r²SCAN predicts that Ni3Sn-type MoRh₃ has an energy of formation of -0.26 eV per atom.
BEEF-vdW gives PtSnTe (Pbca) an energy of formation of -0.47 eV per atom.
r²SCAN gives La3Hf4N8 (R-3m) an energy of formation of -1.72 eV per atom.
r2SCAN+rVV10 gives ZnAu₂SiS₄ (P4̄2c) an energy of formation of -0.42 eV per atom.
r²SCAN predicts that Ta₄Ni₂Pt₃ (Immm) has an energy of formation of -0.51 eV per atom.
r²SCAN gives Ti4AuGa2Al9 (I4/mmm) an energy of formation of -0.47 eV per atom.
r²SCAN gives NH4Cd2ClF4 (Pmmn) an energy of formation of -1.56 eV per atom.
r²SCAN gives Co3Ni2Pt4 (C2/m) an energy of formation of -0.07 eV per atom.
r²SCAN predicts that dysprosium(III) oxide (R3̄m) (nonmagnetic calculation) has an energy of formation of -3.79 eV per atom. In the lab, Dy2O3 (Ia-3) shows a formation enthalpy of -1865 kJ/mol, or -3.8667 eV/atom (from heat of combustion of Dy metal).
r²SCAN gives Na2BeSiSe4 (I-4) an energy of formation of -0.97 eV per atom.
r²SCAN gives CuAl₂Hf₂N₅ (R3̄m) an energy of formation of -1.47 eV per atom.
r²SCAN predicts that X2-scandium oxyorthosilicate (C2/c) has an energy of formation of -3.56 eV per atom.
r²SCAN gives zirconium monotelluride (P3̄m1) an energy of formation of -0.89 eV per atom.
r²SCAN gives Ti4Ge3Si (P21/m) an energy of formation of -0.66 eV per atom.
r2SCAN+rVV10 gives NbNiPt2 (I4/mmm) an energy of formation of -0.63 eV per atom.
r²SCAN predicts that Hf₃In₂N₂ (C2/m) has an energy of formation of -1.11 eV per atom.
r²SCAN predicts that UNbC₂ (R3̄m) has an energy of formation of -0.55 eV per atom.
r²SCAN gives MoMnP (P6̄2m) an energy of formation of -0.49 eV per atom.
r2SCAN+rVV10 predicts that ordered Hf₀.₅Ti₀.₅S₃ (Pm) has an energy of formation of -1.27 eV per atom.
r2SCAN+U predicts that Cu₃B₇O₁₂ (F4̄3c) has an energy of formation of -2.18 eV per atom.
r²SCAN predicts that CeNbRu₂ (P4/mmm) has an energy of formation of -0.31 eV per atom.
r2SCAN+rVV10 predicts that Ta₄Se₉ (Cm) has an energy of formation of -0.76 eV per atom.
HSEsol gives CaSn3O7 (Cc) an energy of formation of -1.97 eV per atom.
r2SCAN+rVV10 predicts that germanium monotelluride (Pnma) has an energy of formation of -0.01 eV per atom. As measured, GeTe (R3m) has a formation enthalpy of -33.5 kJ/mol, or -0.174 eV/atom.
r2SCAN+D4 predicts that Ra5Hg4Sb2 (P-3m1) has an energy of formation of -0.73 eV per atom.
PBEsol predicts that HfTi₂SbN₂ (P6₃/mmc) has an energy of formation of -1.38 eV per atom.
r2SCAN+rVV10 gives Pt₂ZnAl (I4/mmm) an energy of formation of -0.84 eV per atom.
r²SCAN predicts that LuAg₄Sc₃S₈ (R3m) has an energy of formation of -1.44 eV per atom.
r²SCAN gives ordered Mg₀.₅Zn₀.₅As (Pca2₁) an energy of formation of -0.39 eV per atom.
r²SCAN predicts that RhPd₄Ga₂Al₄ (P3̄m1) has an energy of formation of -0.78 eV per atom.
r2SCANh predicts that Ba₆SrCuSn₈O₂₄ (Cmcm) has an energy of formation of -2.30 eV per atom.
r²SCAN predicts that CaMg7Si8As16 (P1) has an energy of formation of -0.43 eV per atom.